cubic zinc sulphide, Cu substituting for Zn, N↑ − N↓ equivalent to 1 μB at q = 0 and 0 μB at q = -1 / r2SCAN / configuration coordinate displacement ΔQ for the 0/-1 transition 1.77 amu^½ Å / ΔR_max between charge states 0 and -1 0.08 angstrom
B4 zinc(II) oxide, As substituting for Zn, N↑ − N↓ equivalent to 0 μB at q = +3 and 1 μB at q = +2 / HSE06 (remark: one charge is never the lowest (negative U)) / configuration coordinate displacement ΔQ for the +3/+2 transition 2.36 amu^½ Å / ΔR_max between charge states +3 and +2 0.18 angstrom
zinc-blende GaP (F-43m), Cl on P's site, net spin 0 μB at charge +2 and 1 μB at charge +1 / r2SCAN (remark: one charge is never the lowest (negative U)) / configuration coordinate displacement ΔQ for the +2/+1 transition 0.67 amu^½ Å / ΔR_max between charge states +2 and +1 0.03 angstrom
α-quartz silicon dioxide, defect pair of H at an interstitial site and Zr substituting for Si, N↑ − N↓ equivalent to 0 μB at q = +1 and 1 μB at q = 0 / DD-r2SCAN (remark: one charge is never the lowest (negative U)) / configuration coordinate displacement ΔQ for the +1/0 transition 4.19 amu^½ Å / ΔR_max between charge states +1 and 0 0.43 angstrom